r²SCAN+rVV10 gives Cs2Pb2BrCl5 (No. 38) a nearest-neighbour bond length d(Pb–Cl) of 2.83 Å, a nearest-neighbour bond length d(Pb–Br) of 2.98 Å and a nearest-neighbour bond length d(Cs–Cl) of 3.46 Å.